First-principles data

With Stillinger-Weber (force field), we obtain for Cd3ZnS4 (Cm) (+2.4% uniaxial strain along [100]) a V/N of 23.8 Å^3/atom.

Calculations on Mg2 S3 Se1 Zn2 (P3m1) with DFT (PBE) yield a V/N of 23.0 Å^3/atom.